DFT results

Bi$_2$Ti$_2$O$_7$ in P3$_2$ was studied in r2SCANh, where its V/N equals 13 A^3/atom.